First-principles data

crystal  system  theory  remark  result
Ga2O3 in the amorphous phase  Ga atom (bonded to 4 O; 1.45 Å from the defect) at an O vacancy (charge +2; the missing O was bonded to 3 Ga; nearest metals Ga at 1.4 Å, Ga at 2.0 Å, Ga at 2.3 Å, Ga at 2.7 Å and Ga at 3.3 Å)  r2SCAN  such values missed their lab check; a learned potential made the glass  C_Q (e²qQ/h) of ⁷¹Ga -16.3 MHz; quadrupolar asymmetry parameter ηQ 0.50
amorphous oxide of Ga and Zn in the atomic ratio 5:1  Ga atom (bonded to 4 O at 1.82 to 1.88 Å) (the higher in coupling of 2 such), melt-quench model no. 5, without defects  r2SCAN  such values missed their lab check; a learned potential made the glass  C_Q (e²qQ/h) of ⁷¹Ga 9.8 MHz; quadrupolar asymmetry parameter ηQ 0.52
amorphous oxide of In and Ga in the atomic ratio 1:5  Ga atom (bonded to 4 O; 3.18 Å from the defect) at an O vacancy holding two H (charge 0; as two H on metals; the missing O was bonded to 3 Ga; nearest metals Ga at 1.9 Å, Ga at 2.0 Å, Ga at 2.1 Å, Ga at 3.7 Å and Ga at 3.9 Å)  LAK on r²SCAN geometries  such values missed their lab check; a learned potential made the glass  C_Q (e²qQ/h) of ⁷¹Ga -19.6 MHz
amorphous Ga-Zn oxide (Ga:Zn = 2:1)  Ga atom (bonded to 4 O; 3.51 Å from the defect) at interstitial H (charge -1; as H on metal; nearest metals Zn at 1.6 Å, Zn at 1.7 Å, Zn at 2.8 Å, Ga at 3.0 Å and Zn at 3.1 Å)  HSE06 on r²SCAN geometries  such values missed their lab check; a learned potential made the glass; usually not the lowest form at this charge  C_Q (e²qQ/h) of ⁷¹Ga 14.7 MHz
amorphous phase of In-Ga-Zn-O with 2:3:1 cation stoichiometry  Ga atom (bonded to 4 O at 1.80 to 1.91 Å) (the lower in coupling of 2 such), melt-quench model no. 4, without defects  HSE06 on r²SCAN geometries  such values missed their lab check; a learned potential made the glass  C_Q (e²qQ/h) of ⁷¹Ga -17.4 MHz